Within LDA, trigonal Co6PtGe4 (No. 156) is found to have a net magnetic moment μ of 0.25 μB per atom.
cubic Na3TeF (No. 221) (+1.5% equibiaxial strain in (001)) was studied in r2SCAN, where its hole conductivity effective mass (directional harmonic mean) equals 0.813 m_0, its strain-induced change in total energy equals 2.638 meV atom⁻¹ and its average in-plane normal stress (+ tensile, − compressive) equals 1.111 GPa.
Within rVV10, C6F4BrNO (P21) is found to have a lowest ω_opt(Γ) (< 0 if imaginary) of 27.53 cm⁻¹.
trigonal PbCdS2 (No. 156) (at 1 gigapascals) was studied in HSE06@PBE, where its computed direct band gap equals 2.504 eV.
Hf2CN4 (P-3m1) was studied in PBEsol, where its static dielectric constant equals 17.5.
HfCr4Zn3 (P4/mmm) was studied in r2SCAN (remark: not the ground state), where its elastic tensor component C13 equals 83.53 GPa, its elastic tensor component C33 equals 109.8 GPa, its elastic tensor component C44 equals 88.08 GPa, its highest spin moment of any atom equals 3.573 μ_B, its Poisson's ratio from the Hill-averaged bulk and shear moduli equals 0.262 and its isotropic aggregate V_P equals 4.707 km/s.
Within r2SCAN, In2Ga2AsSb3 (R-3m) (on the lattice of In2Ga2PSb3) (remark: doubtful) is found to have a mean density of states in a window of roughly ±0.2 eV centred on E_F of 0.502 states/eV per atom.
Within PBEsol, monoclinic Cd4SnSiO8 (No. 10) is found to have a mean atomic volume of 11.8 A^3/atom.
Within r2SCAN, trigonal Hg8SSe7 (No. 156) (using the Cd8SSe7 cell parameters) is found to have a mean nearest-neighbour (NN) spacing of 2.636 Å and an average distance from the Hg site to its 4 nearest neighbors of 2.645 Å.
triclinic HfTi2Si3 (No. 2) was studied in MS-PBEl (remark: doubtful: it includes the strain energy of another functional's geometry), where its energy relative to the ordered C2 structure equals -1.380 meV atom⁻¹.
Within r²SCAN+rVV10, Ir3Ni3Cd2 (Pmmm) is found to have a net magnetic moment μ of 0.30 μB per atom.
tetragonal Na2FeH4 (No. 139) was studied in PBEsol, where its formation energy per atom equals -0.12 eV atom⁻¹.
monoclinic Cu4Ag2Al9 (No. 12) was studied in PET-MAD-S 1.6 (machine-learned potential), where its mean atomic volume equals 14.7 A^3/atom.
Within PBEsol, monoclinic C6H11I3N2O (No. 14) is found to have a lowest ω_opt(Γ) (< 0 if imaginary) of 12.08 cm⁻¹.
Within HSE06+D3(BJ), monoclinic C2P2O6Te2 (No. 15) (at 6 gigapascals) is found to have a computed E_gap of 0.00 eV.
monoclinic In4AlSb5 (No. 8) was studied in r2SCAN, where its electron effective mass equals 0.03 m_0.